At the r²SCAN level, Co4FePtNi12 in P-1, #2 (under uniaxial strain of -1% in the [100] direction) shows a mean atomic volume of 11 A^3/atom.